First-principles data

1. SrSi2 (strontium disilicide) [P-3m1, No. 164], (11-20) surface plane, 9.9 Å slab: PBEsol (remark: doubtful) electronic density of states near the Fermi level (within about 0.2 eV) 0.262 states/eV per atom